Formula, Space group, Functional, Remark, Result
Na2MgSiS4, "I-42m, no. 121", MACE-MPA-0 (machine-learned potential), without LO-TO splitting, top zone-centre optical mode 497 1/cm
ordered Hf0.5Zr1.5N, "Amm2, no. 38", DFT-r2SCAN, -, lowest optical-branch frequency at the BZ center (negative for an imaginary mode) 42.51 1/cm
Lu3BiO3, C2/m, DFT-r2SCAN, -, maximum zone-centre vibrational frequency of the computational cell 552.2 1/cm
ordered AlP0.8Sb0.2, "I-4m2, no. 119", DFT-r2SCAN, -, lowest optical-branch frequency at the BZ center (negative for an imaginary mode) 72.59 1/cm